Simulation summary

The reaction InMe3 → C3H8In* + H* (by C-H scission, with the H going to the surface's N; InMe3 = trimethylindium) on TiN(100) (clean surface) (lateral cell area: 1.16 nm²) was studied in r2SCAN+rVV10, where its d(H–N) of the new bond in the product equals 1.07 angstrom.